Computed values

We ran r2SCAN+SOC on Ti₄TaC₅ (I4/m, #87) and found that its D(E) averaged from about 0.2 eV below to about 0.2 eV above E_F is 0.200 states/eV per atom.
We ran r2SCAN+SOC on UNiSn₂ (P4/nmm, #129) (remark: not the ground state) and found that its magnetization M is 0.57 μB/atom.
When NiPd₂In₃ (P3m1, #156) is calculated with PBEsol+DMFT, the calculated bandgap energy is 0.00 eV.
We ran PBEsol on PtZn₇Cd (Fmm2, #42) (remark: without LO-TO splitting) and found that its top zone-centre optical mode is 188 1/cm.